First-principles data

At the r²SCAN level, YPb2 (Cmcm) shows a real relative permittivity (n² − k²) at 633 nm of -7.0 and an imaginary dielectric function ε_2(633 nm) of 18.
According to r²SCAN, Mg₃Rh₃Zn (Cmmm, No. 65) has a real relative permittivity (n² − k²) at 633 nm of -3.3 and an imaginary dielectric function ε_2(633 nm) of 15.
According to r²SCAN, Ba₂SrPt₇B₂ (R3̄m, No. 166) has a real relative permittivity (n² − k²) at 633 nm of -3.0 and an imaginary dielectric function ε_2(633 nm) of 16.
According to r²SCAN, Pt₃Sb₂ (P3̄m1, No. 164) has a real relative permittivity (n² − k²) at 633 nm of -7.8 and an imaginary dielectric function ε_2(633 nm) of 16.
At the r²SCAN level, AcOs₂Si₂ (I4/mmm, No. 139) shows a real relative permittivity (n² − k²) at 633 nm of 5.5 and an imaginary dielectric function ε_2(633 nm) of 9.3.
According to r²SCAN, Pd₂AgSb₂ (C2/m, No. 12) has a real relative permittivity (n² − k²) at 633 nm of -12 and an imaginary dielectric function ε_2(633 nm) of 16.
According to r²SCAN, BaIn₂Sn₄ (Cmmm, No. 65) has a real relative permittivity (n² − k²) at 633 nm of -11 and an imaginary dielectric function ε_2(633 nm) of 20.
At the r²SCAN level, Sr₂Ni₂GeN (Immm, No. 71) shows a real relative permittivity (n² − k²) at 633 nm of 3.2 and an imaginary dielectric function ε_2(633 nm) of 13.
At the r²SCAN level, Ag₂Zn₄Al (R3̄m, No. 166) shows a real relative permittivity (n² − k²) at 633 nm of -32 and an imaginary dielectric function ε_2(633 nm) of 17.
At the r²SCAN level, Hf₂Pd₄Au₃ (C2/m, No. 12) shows a real relative permittivity (n² − k²) at 633 nm of 10 and an imaginary dielectric function ε_2(633 nm) of 20.
At the r²SCAN level, Th₆AsP₂S₃ (C2/m, No. 12) shows a real relative permittivity (n² − k²) at 633 nm of -5.8 and an imaginary dielectric function ε_2(633 nm) of 4.7.
According to r²SCAN, Ni₇AsP₂ (I4/mmm, No. 139) has a real relative permittivity (n² − k²) at 633 nm of -3.9 and an imaginary dielectric function ε_2(633 nm) of 17.